amorphous HfO₂ surface with an OH density of 6.7 nm⁻², reaction O-H* + O-Hf(NEtMe)3* → (O)2Hf(NEtMe)2* + HNEtMe (later ligand exchange; following O-H* + Hf(NEtMe)4 → O-Hf(NEtMe)3* + HNEtMe; the grafted Hf is bonded to two O and one OH of the surface), 1.19 nm² cell
functional: ωB97M-V//r²SCAN+rVV10
remark: r2SCAN+rVV10 missed its lab check on barriers; one patch of a glass that a learned potential made
activation barrier from the start of the path: 0.44 eV
reverse barrier from the adsorbed products: 0.42 eV

CH2C(O)CHC(CH)O adsorbed on Ru(10-11)
functional: rev-vdW-DF2
remark: this method missed its lab check
formation energy E_f with respect to gaseous CH₄, H₂O and H₂: 4.04 eV

NiTaP (Pnma, orthorhombic), r2SCAN structure, axes b < a < c
functional: PBEsol + Boltzmann transport with a constant relaxation time
remark: the same calculation in r2SCAN missed its lab check on Hall coefficients for a constant mean free path
normal Hall coefficient at 295 K (low field along a, negative for n-type conduction): 7.60 ×10⁻¹⁰ m³/C
low-field Hall coefficient R0 for H ∥ b at T = 295 K: 23.4 ×10⁻¹⁰ m³/C
weak-field ordinary Hall constant at 295 K for a c-axis field (positive if hole-like): -15.9 ×10⁻¹⁰ m³/C
ordinary Hall coefficient R0 in the weak-field limit at 295 K, averaged over directions (negative for electron-like carriers): 5.05 ×10⁻¹⁰ m³/C

surface reaction SiClN(CH₃)₂_ads → SiN(CH₃)₂_ads + Cl_ads on CoSi(100), Co/Si termination
functional: optB88-vdW//rev-vdW-DF2
remark: the same calculation in rev-vdW-DF2 missed its lab check; the saddle has no imaginary mode on a rigid slab; an earlier saddle may be higher
forward activation barrier from the adsorbed reactant: 0.42 eV

amorphous mixed oxide of indium, gallium and zinc in the atomic proportions 4:2:3, O atom (bonded to 3 In and 1 Ga; 3.89 Å from the defect) at interstitial H (charge -1; as H on metal; nearest metals In at 1.8 Å, In at 2.1 Å, Zn at 2.5 Å, Ga at 2.5 Å and Zn at 3.2 Å)
functional: HSE06 on r²SCAN geometries
remark: such values missed their lab check; a learned potential made the glass; usually not the lowest form at this charge; the sign means little, as η is near 1
C_Q(¹⁷O): -0.97 MHz

the gas-phase dissociative electron attachment e⁻ + W(C6H6)(CO)2 → W(C6H6)(CO)⁻ + CO
functional: ωB97M-V//ωB97X-D3(BJ)
remark: not checked against measurements; a ground state's spin is unsure
thermochemical onset at 0 K: 1.42 eV

beta-Ga₂O₃ (C2/m, monoclinic), arsenic at the gallium position, octahedral Ga site, charge +2, no free-carrier scattering, 1e20 defects/cm³, axes b < c < a
functional: PBEsol (partly with r²SCAN force constants) + T-matrix and Boltzmann transport
remark: the same calculation in r2SCAN missed its lab check on dopants that give free carriers; the defect's scattering is probably a little low
a-axis phonon thermal conductivity at 300 K: 11.9 W m-1 K-1
lattice contribution to the thermal conductivity along [010] at 300 K: 19.5 W m-1 K-1
κph (⊥ ab, T = 300 K): 15.7 W m-1 K-1

β-Si3N4(0001) with 6.0 NH2 and 6.0 NH per nm², band of the antisymmetric N-H stretch of hydrogen-bonded NH2 bonded to Si (the lower in wavenumber of 2 such; 3 modes per cell) at the reacting site after the step N-MoF5* + N2H4 → N-MoF4(NHNH2)* + HF (earlier: MoF6 binds at N-H and loses F as HF; one surface proton had also moved), 1.5 nm² cell
functional: r²SCAN+rVV10
remark: not checked against measurements; the product may have lower forms
out-of-plane IR intensity per cell: 34 km/mol

Ta((CH3)3CN)(N(CH3)2)3(NH) adsorbed on N-terminated ε-TaN(10-11)
functional: r²SCAN+rVV10//rev-vdW-DF2
remark: the same calculation in rev-vdW-DF2 missed its lab check
formation energy referenced to solid Ta and gas-phase CH₄, NH₃ and H₂: 3.14 eV

amorphous In-Ga-Zn oxide (In:Ga:Zn = 1:3:6), Ga atom (with a share of the trapped electrons; neighbours O at 1.82, 1.90 and 1.92 Å; nearest metal Ga at 2.36 Å; 2.64 Å from the defect) at an O vacancy (charge 0; the missing O was bonded to 1 Ga and 3 Zn; nearest metals Zn at 2.1 Å, Zn at 2.1 Å, Zn at 2.5 Å, Ga at 2.6 Å and Ga at 3.1 Å)
functional: LAK on r²SCAN geometries
remark: such values missed their lab check; a learned potential made the glass; the sign means little, as η is near 1
NQCC C_Q for Ga-71: -23.0 MHz
η (EFG): 0.92

ZnGaInO₄ (P2/m, monoclinic), silver hopping between interstitial positions, with its cations ordered, path: the lowest for long-range travel along one line, charge +1
functional: DFT (PBEsol)
remark: not checked against measurements
migration barrier: 0.36 eV

one Sr atom on a free-standing pristine PtSe₂ monolayer with the octahedral 1T structure
functional: HSE06+rVV10 on r²SCAN+rVV10 geometries
remark: the same calculation in r2SCAN+rVV10 missed its lab check
binding energy at the most stable site, relative to the free atom (positive = bound): 2.67 eV